[r2SCAN on HSE06 geometries] h-BN [P63/mmc], C on N's site next to C on N's site, at the measured lattice, charge -1, spin 1/2, about C2v symmetry, nucleus: B with 3 N at 1.43 to 1.46 Å, 2.91 Å from the atom with the most spin, mean of 2 alike (remark: in a test radical the isotropic part was over 25% off the all-electron value): isotropic ¹¹B hyperfine coupling constant = -1.90 MHz, axial part b of the boron-11 hyperfine tensor (where A∥ = a + 2b) = 0.40 MHz